r2SCAN meta-GGA run on scheelite-type SrMoO4 [I41/a], at 300 K finished: median mean free path of heat carriers = 17 nm, median group velocity vg of the heat carriers = 2.5 km s⁻¹, median τ of heat-carrying phonons = 6.0 ps
r2SCAN meta-GGA run on hexagonal B3 Ru7 [P6_3mc], T/K = 300 finished: median mean free path of heat carriers = 18 nm, median group velocity vg of the heat carriers = 3.0 km s⁻¹, median τ of heat-carrying phonons = 6.0 ps
r2SCAN meta-GGA run on orthorhombic Al2 As4 Ca3 [Pnnm], T/K = 600 finished: median mean free path of heat carriers = 11 nm, median group velocity vg of the heat carriers = 2.5 km s⁻¹, median τ of heat-carrying phonons = 4.5 ps
r2SCAN meta-GGA run on MgTeO4 [Cmmm], at 600 K finished: median mean free path of heat carriers = 22 nm, median group velocity vg of the heat carriers = 4.0 km s⁻¹, median τ of heat-carrying phonons = 5.7 ps